Calculated properties

* MgZn3Se4 [P-43m], Ge on Zn's site, an ordered alloy: r2SCAN with HSE06 band edges (remark: such peaks were too low in GaN) emission peak energy for radiative hole capture in charge state 0 0.94 eV
* Ga3AlP4 [P-43m], K on Ga's site, an ordered alloy: r2SCAN with HSE06 band edges (remark: such peaks were too low in GaN) emission peak energy for radiative hole capture in charge state -2 1.09 eV
* Si2CN4 [Aea2], interstitial Pd: r2SCAN with HSE06 band edges (remark: a lower state may be missing; such peaks were too low in GaN) peak photon energy emitted if electron capture by the +1 charge state is radiative 2.17 eV
* cubic CdMg3Te4 [P-43m], P_Cd, an ordered alloy: r2SCAN+rVV10 with HSE06 band edges (remark: a charge may not be stable; such peaks were too low in GaN) emission peak energy for radiative hole capture in charge state 0 0.77 eV